Computed values

According to rev-vdW-DF2//r2SCAN+rVV10, the reaction N-H* + Hf(NMe2)4 → N-Hf(NMe2)3* + HNMe2 (first ligand exchange) on amorphous Si3N4 with 4.3 NH2 and 4.3 NH per nm² (1.16 nm² supercell) (remark: not checked against measurements; one patch of a glass that a learned potential made) has an energy change from the separated reactants to the separated products, at the energetically preferred site found of -0.98 eV. At the r2SCAN+rVV10//rev-vdW-DF2 level, the decomposition of surface-bound CH2NCH to surface-bound CH2NC and hydrogen adatom on Cu(111) (remark: not checked against measurements) shows a reaction energy for separately adsorbed reactants and products of 0.01 eV. At the optB88-vdW//rev-vdW-DF2 level, OH* dissociation to H* and O* on the Si-terminated CoSi2(111) surface (remark: not checked against measurements) shows a reaction energy for separately adsorbed reactants and products of 0.21 eV. According to RPBE//rev-vdW-DF2, I atom transfer from adsorbed SiF3I to the Si-terminated (112) surface of tetragonal MoSi2, leaving SiF3* (remark: not checked against measurements) has a reaction energy for separately adsorbed reactants and products of -1.41 eV. At the RPBE//rev-vdW-DF2 level, the reaction Cu(hfac)(vtms)* → Cu(hfac)* + vtms* on Al-terminated θ-CuAl2(001) (hfac: hexafluoroacetylacetonate, vtms: vinyltrimethylsilane, SiC5H12) (remark: this method puts whole depositions too far uphill) shows a reaction energy for separately adsorbed reactants and products of -0.84 eV. According to HSE06-D3(BJ)//r2SCAN+rVV10, the reaction Ge2H6(g) → GeH3* + GeH3* (dissociative adsorption; GeH3 goes to the Si atom and GeH3 to the As atom) at the two atoms of one dimer (bare Si and bare As) on otherwise H-terminated Si(001)-(2×1) (2.36 nm² supercell) (remark: not checked against measurements; its electronic state is in doubt) has a reaction energy ΔE, separated reactants → product of -0.78 eV. At the r2SCAN+rVV10//rev-vdW-DF2 level, the decomposition of surface-bound CH3C(C)C(CH2)O to surface-bound CH3C(C)C(CH)O and hydrogen adatom on Ru(0001) (remark: not checked against measurements) shows a reaction energy for separately adsorbed reactants and products of 0.07 eV. At the RPBE//rev-vdW-DF2 level, the reaction MoO(acac)2* → MoO(acac)* + acac* on Mo(321) (acac: acetylacetonate) (remark: this method puts whole depositions too far uphill) shows a reaction energy for separately adsorbed reactants and products of -1.66 eV. At the optB88-vdW//rev-vdW-DF2 level, the reaction Ru(acac)3* + H* → Ru(acac)2* + Hacac* on Ru/Si-terminated CsCl-type RuSi(110) (Hacac: acetylacetone (enol), acac: acetylacetonate) (remark: this method puts whole depositions too far uphill) shows a reaction energy for separately adsorbed reactants and products of -1.26 eV. At the r2SCAN+rVV10 level, the reaction C3H9OSi* + H* → C3H10OSi at a full inhibitor layer of (dimethylamino)trimethylsilane (bound by SiMe3(NMe2) + H* → SiC3H9* + C2H7N; 2.7 per nm²) on amorphous MoO3, OH coverage 4.1 nm⁻² (native MoOx model) (surface cell area 1.46 nm²) (remark: this method missed its lab check on layers' densities and losses; one patch of a glass that a learned potential made) shows an energy of reaction to the adsorbed products of 0.56 eV, a ΔE_rxn to the separated products of 1.15 eV and a by-product desorption energy of 0.59 eV. At the optB88-vdW//rev-vdW-DF2 level, the reaction SiCl2I2* → SiClI2* + Cl* on Si-terminated C54-TiSi2(111) (remark: not checked against measurements) shows a reaction energy for separately adsorbed reactants and products of -0.85 eV. According to r2SCAN+rVV10//rev-vdW-DF2, the reaction CH3NC(CH3)O* + O* → CH3C(O)NCH2* + OH* on Rh(111) (remark: not checked against measurements; the slab's lower magnetic state isn't used) has a reaction energy for separately adsorbed reactants and products of 0.02 eV.